Computed values

## intermetallic LaPd2Ga (#62)
r²SCAN results
volume: 19.9 Å^3/atom

## Ni4O(PO4)2 (#14)
r²SCAN+U results
crystal density: 4.67 g/cm^3
energy above the convex hull of competing phases: 38 meV per atom

## yttrium silver telluride (Y2AgTe) (#166), (10-17)-oriented surface
r²SCAN results
surface energy γ: 0.81 J/m²

## SrCr3(P2O7)2 (P21/c)
r²SCAN+U results
crystal density: 3.60 g/cm^3
energy above the convex hull of competing phases: 42 meV per atom